Calculated properties

We ran r2SCAN meta-GGA on Pb2SnZr3O9 in P4/mmm (on the lattice of Pb2SnTi3O9) and found that its directional harmonic mean hole mass ⟨1/m_h*⟩⁻¹ is 0.420 m_e.
We ran r2SCAN meta-GGA on Ca2UAs2O10 in C2/m (remark: doubtful) and found that its directional harmonic mean hole mass ⟨1/m_h*⟩⁻¹ is 3.280 m_e.
When C20H8S2 in P21/c is calculated with SCC-DFTB+LJ (tight binding) (remark: doubtful), the directional harmonic mean hole mass ⟨1/m_h*⟩⁻¹ is 8.853 m_e.
When TaNaAgLiTe4 in P222 (on the lattice of LiAgCuTaTe4) is calculated with DFT (PBEsol), the directional harmonic mean hole mass ⟨1/m_h*⟩⁻¹ is 0.655 m_e.
When ZrSn3S4Se4 in P2/m is calculated with r2SCAN+D3(BJ) (remark: doubtful), the directional harmonic mean hole mass ⟨1/m_h*⟩⁻¹ is 0.410 m_e.
When Kr in Fm-3m (at 6 GPa) is calculated with DFT-LDA, the directional harmonic mean hole mass ⟨1/m_h*⟩⁻¹ is 0.866 m_e.
We ran r2SCAN+D3(BJ) on GaSCl in Amm2 (+1.5% biaxial strain in the (001) plane, other dimensions held) and found that its directional harmonic mean hole mass ⟨1/m_h*⟩⁻¹ is 1.750 m_e, its E_strained − E_unstrained is 2.371 meV/atom and its avg. in-plane stress (+ = tension) is 1.130 GPa.
When Se (trigonal, P3121) at ambient pressure is measured, the hole mass is 1.4 m_e (density-of-states). We ran rev-vdW-DF2 on rhombohedral Se in R-3 (at 1.5 GPa) (remark: doubtful) and found that its directional harmonic mean hole mass ⟨1/m_h*⟩⁻¹ is 0.269 m_e.